Computed values

Formula & Symmetry & System & Theory & Result \\
\hline
orthorhombic Ni₈Cu₃Ga₄Ge₄(001) slab & Amm2 & slab: large & RPBE & E_ads(H) from RPBE -0.27 eV; RPBE-calculated adsorption energy E_ads for CH₃ 0.95 eV; RPBE adsorption energy of H relative to that of CH₃ -1.23 eV \\
tetragonal PdPt₅ & P4/mmm & - & r²SCAN & E_form -0.01 eV/atom \\
Zr12Si8SeS3 & P21/m & - & r²SCAN & calculated band gap Eg 0.00 eV \\
Ta7N9 & Immm & - & r²SCAN & average volume per atom 11.4 Å^3/atom \\
cubic Mg₃VO₄ & Pm3̄m & - & r2SCAN+U & D_calc 4.08 g/cm³; energy relative to competing phases 18 meV/atom \\
Ca8Ta16O31 & Cm & - & the study of doping limits (r2SCAN, against HSE06's band edges) & n-type doping limit below the conduction band minimum 1.53 eV; p-type pinning level E_pin − E_VBM -1.17 eV \\
triclinic KRu₁₁O₄₄(BrO₃) & P1 & - & HSE & calculated energy gap including spin-orbit interaction 1.21 eV \\
rhombohedral TaTeS & R3̄m & without spin polarization & optB86b-vdW & D_calc 8.24 g/cm³; total density of states (TDOS) at EF 1.239 per eV per atom \\